Calculated properties

We ran rev-vdW-DF2 on a bilayer of boron phosphide on WSSe (S-W-Se from the bottom) midway between AbA Ba and AbA Cb stacking (sites lettered from the bottom, anions in capitals, strained to a common lattice) (remark: not checked against measurements; sensitive to the choice of valence shells) and found that its energy difference from the AbA Ba stacking is -3.61 meV per unit cell and its d_int (distance between the layers' facing atomic planes) is 3.522 Å.